Formula & Space group & System & Theory & Result & lab value \\
\hline
rhombohedral GaAlNP & No. 160 & neutral phosphorus vacancy (VP), supercell size: 52 atoms & r2SCAN meta-GGA & average DOS within approximately ±0.4 eV of the Fermi level 0.087 states/eV per atom & - \\
orthorhombic PtS$_2$ (platinum(IV) sulfide) & No. 58 & (001) slab, film 7.4 angstroms in thickness & revPBE & calculated minimum direct band gap 1.448 eV & - \\
monoclinic NbZrS$_2$Te$_2$ & No. 10 & nanosheet, thickness of 2 layers & r2SCAN+D3(BJ) & mean nearest-neighbour distance 2.605 Å; thickness between the outermost atoms 10.32 Å; avg. interlayer spacing 6.492 Å & - \\
zinc-blende GaP & F-43m & Si substituting for P, 1 in 16 & GGA-PBEsol & calculated largest eigenvalue gap in the neighborhood of the Fermi level 1.287 eV; calculated electronic gap between occupied and empty levels 0.000 eV & GaP (F-43m): band gap = 2.25 eV (p-type) \\
tetragonal KFe$_2$As$_2$ & No. 139 & neutral potassium vacancy (VK), 25-atom cell, μ$_i$ = μ$_i$(pure element) & DFT-LDA & ΔE$_f$ 1.94 eV & - \\
hexagonal SrPtAs & No. 194 & neutral strontium vacancy (VSr), 24-atom cell, μ$_i$ = μ$_i$(pure element) & SevenNet-l3i5 (machine-learned potential) & ΔE$_f$ 3.66 eV & - \\
orthorhombic HfTiN & No. 65 & lead substituting for titanium (PbTi), 1/8 substitution & WC & average DOS within approximately ±0.4 eV of the Fermi level 0.515 states/eV per atom & - \\
rhombohedral InGaZnO$_4$ (indium gallium zinc oxide) & No. 160 & neutral oxygen vacancy (VO) (next to 3 In and 1 Zn), 28-atom cell, μ$_i$ = μ$_i$(pure element) & GGA-PBE & ΔE$_f$ 3.99 eV & - \\
tetragonal Cu$_2$CdTiS$_4$ & No. 121 & - & GGA-PBE & hole effective mass (harmonic mean over directions) 1.046 m₀ & - \\
BiSbNb2Cl16 & C2 & - & HSE06@PBE & calculated band gap 2.71 eV & - \\
C40 niobium disilicide & No. 180 & - & GGA-PBEsol & average DOS within approximately ±0.4 eV of the Fermi level 0.320 states/eV per atom & - \\
vacancy-ordered double perovskite cesium hexachlorotellurate & - & (111) slab, film 6.0 angstroms in thickness & r2SCAN meta-GGA & calculated minimum direct band gap 3.265 eV & - \\